[optB88-vdW//rev-vdW-DF2] AlH3Cl* + TiCl3* ⟶ TiHCl3* + AlH2Cl* step at the Al-terminated γ-TiAl (110) slab (remark: this method puts whole depositions too far uphill; a bond is so stretched that an adsorbate may be little more than its pieces): energy of reaction with all species adsorbed separately = -0.27 eV
[scalar-relativistic r2SCAN] Be + Se system (two neutral atoms in free space), spin-polarized (unrestricted), lowest state found: ⟨S²⟩ at 0.8 Å = 0.00, ⟨S²⟩ at 0.9 Å = 0.00, ⟨S²⟩ at 1 Å = 0.00, ⟨S²⟩ at 1.1 Å = 0.00, ⟨S²⟩ at 1.2 Å = 0.00, ⟨S²⟩ at 1.3 Å = 0.00
[scalar-relativistic r2SCAN] Cs + Hf system (two neutral atoms in free space), for the lowest state found, signed by the polarity of the hafnium end: dipole at 0.4 Å internuclear separation = 1.16 D, dipole at 0.45 Å internuclear separation = 4.31 D, dipole at 0.5 Å internuclear separation = 2.16 D, dipole at 0.6 Å internuclear separation = -2.70 D, dipole at 0.7 Å internuclear separation = -4.71 D, dipole at 0.8 Å internuclear separation = -5.67 D
[DD-r2SCAN] GaP, W_Ga, ground-state configuration in each charge state (remark: not checked against measurements): relaxation volume in charge state 0 = 2.6 Å³, lowest (most negative or least positive) strain derivative of the formation energy among defect orientations, (001) biaxial tension, q = 0 = -26 meV/%, maximum dE_f/dε over defect orientations for biaxial tensile strain in the (001) plane, charge state 0 = 2 meV/%, strain sensitivity of the defect formation energy under [110] uniaxial tensile stress, signed minimum over orientations (q = 0) = -13 meV/%, rate of change of the formation energy with uniaxial-stress tensile strain along [110], q = 0, highest value over orientations = 1 meV/%
[r2SCAN ΔSCF] α-Al2O3 (R-3c), vacancy of Al, charge -3, atom: O with 3 Al at 1.76 to 1.85 Å, 2.1 Å from the defect (remark: such values missed their lab check): O 1s core-level binding energy shift from the defect-free crystal = -2.01 eV, initial-state component of the oxygen 1s XPS chemical shift, referenced to the defect-free host = -2.21 eV, final-state contribution to the O 1s core-level shift relative to the perfect crystal = 0.20 eV
[transition-state theory on r2SCAN+rVV10] TiN(100) (clean surface), reaction [C6H6N]* + Ru(EtCp)2 → EtCp* + [C6H6N]Ru(EtCp)* (Ru(EtCp)2 = bis(ethylcyclopentadienyl)ruthenium) at a full inhibitor layer of aniline (bound by aniline → C6H6N* + ½ H2; 4.5 per nm²), less one molecule per cell,, 10 Pa gas pressure, 1.78 nm² cell (remark: not checked against measurements; a lower path may exist; from a constrained structure, not a true saddle; its electronic state is in doubt; with estimated vibrations): Arrhenius activation energy E_a with the adsorbed state as initial state, T = 250 °C = 4.88 eV, lg(A/s⁻¹) for the forward reaction of the adsorbed reactant, T = 250 °C = 13.5, log10 of the rate constant from the adsorbed state in s⁻¹ at 250 °C = -33.6
[r2SCAN-D4//PBE0-D3(BJ)] gas-phase reaction SiMe(OMe)3 + NH3 → SiMe(NH2)(OMe)2 + MeOH (remark: not checked against measurements): ΔrH(298 K) = 49.9 kJ mol⁻¹
[hybrid DFT (HSE06)] wurtzite GaN (P63mc), interstitial Ti, charge +1, spin 3/2, about C3v symmetry, nucleus: Ga with 4 N at 1.92 to 2.04 Å and 1 Ti at 2.56 Å, 2.56 Å from the atom with the most spin, mean of 3 alike (remark: the ground state is unsure; the isotropic part lacks core polarization): Fermi contact term for ⁶⁹Ga = -18.8 MHz, Ga-69 dipolar hyperfine constant A_dip (A∥ = A_iso + 2A_dip) = 3.02 MHz
[HISS] an O vacancy with added N near the interface of amorphous HfO2 on amorphous In2O3, 5.4 Å into the amorphous HfO2 from interface 1 (remark: one site in one model; a metastable level in HSE06; the same calculation in HSE06 missed its lab check): trap energy E_T − E_V for the 0/-1 transition, with respect to the a-In2O3 valence band = 1.72 eV
[PBEsol ΔSCF on r2SCAN+rVV10 geometries] pristine NiAl (110) facet, surface Ni atom (bonded to 6 Al and 4 Ni, and to Cl of the adsorbate; 0.2 Å below the adsorbate-free surface's top heavy atom; one of 2 alike) beside reacted GeCl4 (split into Cl3Ge (on Al and Ni) and Cl (on Al and Ni)), coverage = 1.08/nm2 (remark: its lab check passed, but had no case like this; other products may be lower): nickel 2p3/2 electron binding energy below the Fermi level after calibration against a single experimental peak = 852.46 eV, Ni 2p3/2 CLS relative to the substrate component = -0.41 eV
[rev-vdW-DF2] pristine m-HfO2(-111), ordered monolayer of the carboxylic acid C19H38O2 (R-COOH → RCOO* + H*, R = octadecyl, H* on a surface anion), surface density 2.29 molecules per nm², 1 in each cell (remark: this kind of calculation missed its lab check; such tilts were far too large): tilt angle of the tails relative to the surface normal = 67 degrees
[scalar-relativistic PBE0] He + Te system (two neutral atoms in free space), lowest-lying state found, measured from the free-atom dissociation limit (remark: not checked against measurements): interaction energy at a separation of 0.1 Å = 6963.5 eV, interaction energy at a separation of 0.125 Å = 4812.0 eV, interaction energy at a separation of 0.15 Å = 3514.3 eV, interaction energy at a separation of 0.2 Å = 2098.6 eV, interaction energy at a separation of 0.25 Å = 1354.3 eV, interaction energy at a separation of 0.3 Å = 905.3 eV
[r2SCAN+rVV10] scandium-doped Hf0.25Zr0.75O2, monoclinic P21/c polymorph, 6.25% cation-site substitution, 1.56% of O sites vacant as compensation, cell and ions relaxed to zero stress, single Zr23Hf7Sc2O63 SQS cell: effective coordination number of Sc = 6.1, mean bond length at Sc sites = 2.129 Å, effective coordination number of Zr = 6.6, mean bond length at Zr sites = 2.137 Å, effective coordination number of Hf = 6.8, mean bond length at Hf sites = 2.129 Å
[harmonic transition-state theory on rev-vdW-DF2] the reaction Ni(Me-amd)2* → Ni(Me-amd)* + Me-amd* on Ni-terminated δ-Ni2Si(100) (axes b < a < c) precovered with 6.4 CH3 per nm², 1.57 nm² cell, Me-amd: N,N'-dimethylacetamidinate (remark: this method missed its lab check on clean surfaces' barriers; the barrier may be too high, as the path starts above the reactants' lowest state; the saddle has no imaginary mode on a rigid slab; the surface itself rearranges; the layer rearranges into a higher form than its reference, and a lower one may exist; DFT didn't follow the whole path; the saddle is mainly another motion than the bond's breaking; may be too fast, as any rise to the separated fragments isn't counted): log10 of the reactive uptake coefficient at 300 °C, excluding site blocking by the layer = -2.8
[B2GP-PLYP-D3(BJ)//ωB97X-D3(BJ)] reaction TiF3(OH)(g) + e⁻ → TiF2(OH)⁺(g) + F⁻(g) + e⁻ (remark: not checked against measurements): thermodynamic energy threshold E_thr at 0 K = 10.95 eV
[transition-state theory on rev-vdW-DF2//r2SCAN+rVV10] bare W(110) surface, reaction [C4H4S]* + Mo(CO)6 → [C4H4S]Mo(CO)5* + CO at a full inhibitor layer of thiophene (bound by thiophene → C4H4S*; 2.7 per nm²), 10 Pa gas pressure, 1.48 nm² cell (remark: not checked against measurements; other bonds change too; with estimated vibrations): activation energy from the local Arrhenius slope for gaseous product desorption at 250 °C = 2.60 eV, lg(k_des/s⁻¹) for gaseous product desorption, T = 250 °C = -7.0